First-principles data

crystal & space group & system & functional & remark & result & observed \\
\hline
rhombohedral ordered AlAs0.5Sb0.25P0.25 & #160 & neutral arsenic-site vacancy (site 1 of 2), 32-site supercell & GGA-PBEsol & - & calculated energy of the lowest unoccupied state relative to the highest occupied state 0.000 eV & - \\
hexagonal ordered W0.5Mo0.5SSe & #187 & neutral molybdenum antisite on the tungsten site, 24-atom supercell, referenced to the pure elements & r2SCAN+D3(BJ) & doubtful: it includes the strain energy of another functional's geometry & ΔEf -0.4 eV & - \\
FeCo6 & R-3m & - & MEAM (force field) & - & V/N 11 Å3/atom & - \\
tetragonal ordered Mg0.25Hg0.25Cd0.5Te & #82 & - & WC & - & calculated bandgap 0.6 eV & - \\
hexagonal intermetallic Cu3Sn & #194 & - & GGA-PBE & - & E_f 0.0 eV per atom & Cu3Sn (ε): formation enthalpy -31 kJ/mol, or -0.081 eV/atom (298 K) \\
rhombohedral ordered Si0.5Ge0.2Sn0.3 & #160 & silicon-site phosphorus (site 3 of 5), dopant: P, 6.67% & GGA-PBEsol & - & unit-cell parameter a 4.119 Å; c-axis length 50.17 Å; average distance from the dopant site to its 4 nearest neighbors 2.449 Å; relative variation of the volume per atom -0.175 % & - \\
orthorhombic BaSi2 (barium silicide) & #62 & silicon-site indium (site 3 of 3), 1 of 16 replaced & GGA-PBEsol & - & unit-cell parameter a 8.916 Å; lattice parameter b 6.725 Å; c-axis length 11.33 Å; average distance from the dopant site to its 3 nearest neighbors 2.798 Å; relative variation of the volume per atom 0.917 % & - \\
S4Se2Sn3 & - & tin-site zirconium (site 1 of 2) in a sheet, 1 of 12 replaced & DFT-LDA & - & valence band maximum below the vacuum level 6.7 eV & - \\
rock-salt aluminium nitride & - & nitrogen-site carbon, 1 of 16 replaced & r²SCAN & doubtful & net spin magnetic moment per cell 0.344 Bohr magnetons; largest local magnetic moment (spin contribution) 0.074 Bohr magnetons & - \\
rhombohedral diantimony tritelluride & - & biaxially strained by +3% in the (0001) plane & PBE0@PBE & doubtful & calculated energy of the lowest unoccupied state relative to the highest occupied state 0.626 eV & - \\
hexagonal CMoSTi & #187 & sulfur-site phosphorus (next to 6 Mo), dopant: P, 12.5% & r²SCAN & - & DOS near EF (about ±0.4 eV) 0.451 states/eV per atom & - \\
Cs3HF2 & Immm & (001) surface, 12.8 Å film & DFT-LDA & - & valence band maximum below the vacuum level 3.0 eV & - \\